Task: estimate the HSEsol result for the (101) surface of Nb5Se4 (space group I4/m) (12.9 Å film).
Answer: average DOS within approximately ±0.2 eV of the Fermi level 0.435 states/eV per atom

Q: What does r2SCAN meta-GGA give for a neutral P vacancy (site 2 of 3) in Ga6NP5 (space group C222) (24-atom cell, from the pure elements)?
A: The defect formation energy is 3.26 eV.

Q: What does SevenNet-l3i5 (machine-learned potential) give for a neutral Hf_Ni center in Ni4PtHf (space group F-43m) (24-atom cell, from the pure elements)?
A: The defect formation energy is 0.13 eV.

Task: estimate the r2SCAN meta-GGA result for the (110) surface of ZnRu4Ti5 (space group P4/mmm) (8.6 Å film).
Answer: vacuum work function 4.56 eV